{"compound": "trigonal NiPtCo", "space_group": "No. 156", "method": "PW91", "calculated VBM–CBM gap [eV]": 0.00}
{"compound": "orthorhombic SbNbCS", "space_group": "No. 44", "method": "DFT-PBEsol", "calculated VBM–CBM gap [eV]": 0.00}